ωB97X-D3(BJ) gives the gas-phase reaction MoO2Br2 + SiH3NHSiH3 → MoO2(N(SiH3)2)Br + HBr (second reactant: a molecular model of an imide bridge; surface modeled: silicon nitride) a ΔS_rxn at 298 K and 1 bar of -19.7 J/(mol K).
ωB97X-D3(BJ) (ωB97X-V for some structures) gives the gas-phase oxidative addition MoCp(CO)(NO) + HBr → MoHCpBr(CO)(NO) (remark: the path may end in a higher isomer of the product) a ΔS_rxn at 298 K and 1 bar of -151.4 J/(mol K) and a ΔZPVE from reactants to products of 10.9 kJ/mol.
ωB97X-D3(BJ) gives the gas-phase ligand exchange MoH2(EtCp)2 + Al(CH3)3 → MoH(EtCp)2(CH3) + AlH(CH3)2 a ΔS_rxn at 298 K and 1 bar of -10.6 J/(mol K) and a ΔZPVE from reactants to products of 2.4 kJ/mol.
ωB97X-D3(BJ) predicts that the gas-phase oxidative addition MoHCp(CO)2 + SiH2Cl2 → MoH2(SiHCl2)Cp(CO)2 (remark: the bond is only partly broken in the product) has a ΔS_rxn at 298 K and 1 bar of -187.3 J/(mol K) and a ΔZPVE from reactants to products of 6.1 kJ/mol.
ωB97X-D3(BJ) predicts that the gas-phase reaction HfCpCl3 + SiCl(OSiH3)3 → HfCl4 + Si(OSiH3)3(cyclo[CHCHCHCHCH]) (second reactant: a molecular model of a chloride; surface modeled: silica) has a ΔS_rxn at 298 K and 1 bar of -25.3 J/(mol K).
ωB97X-D3(BJ) predicts that the protolysis MoOCl₃ + HN(CH₃)₂ → MoO(N(CH₃)₂)Cl₂ + HCl (gas phase) has a ΔS_rxn at 298 K and 1 bar of -32.3 J/(mol K) and a ΔZPVE from reactants to products of -11.4 kJ/mol.
ωB97X-D3(BJ) predicts that the gas-phase protolysis Ir(acac)(CO)2 + (CH3)3CNH2 → Ir((CH3)3CNH)(CO)2 + Hacac (Hacac: acetylacetone (enol), acac: acetylacetonate) has a ΔS_rxn at 298 K and 1 bar of 22.0 J/(mol K) and a ΔZPVE from reactants to products of -2.6 kJ/mol.
ωB97X-D3(BJ) predicts that the gas-phase silylation Cu(iPr-amd) + SiH4 → Cu(SiH3) + HiPr-amd (HiPr-amd: N,N'-diisopropylacetamidine, iPr-amd: N,N'-diisopropylacetamidinate) has a ΔS_rxn at 298 K and 1 bar of 31.1 J/(mol K).
ωB97X-D3(BJ) predicts that the gas-phase conversion of the N,N'-dimethylacetamidinate complex Rh(Me-amd)(CO)₂ to RhH(Me-amd)I(CO)₂ by oxidative addition of HI (Me-amd: N,N'-dimethylacetamidinate) (remark: the path may end in a higher isomer of the product) has a ΔS_rxn at 298 K and 1 bar of -162.0 J/(mol K) and a ΔZPVE from reactants to products of 12.8 kJ/mol.
ωB97X-D3(BJ) predicts that the protonolysis reaction TaH₂(CH₃)Cl₂(g) + H₂(g) → TaH₃Cl₂(g) + CH₄(g) has a ΔS_rxn at 298 K and 1 bar of 18.6 J/(mol K) and a ΔZPVE from reactants to products of 15.7 kJ/mol.
ωB97X-D3(BJ) gives the gas-phase ligand exchange MoH2Cp2 + Al(N(CH3)2)3 → MoH(N(CH3)2)Cp2 + AlH(N(CH3)2)2 a ΔS_rxn at 298 K and 1 bar of 15.4 J/(mol K) and a ΔZPVE from reactants to products of -3.6 kJ/mol.
ωB97X-D3(BJ) predicts that the gas-phase insertion Ti(CH3)2Cp2 + SiF2 → Ti(SiF2CH3)(CH3)Cp2 has a ΔS_rxn at 298 K and 1 bar of -183.4 J/(mol K) and a ΔZPVE from reactants to products of 11.1 kJ/mol.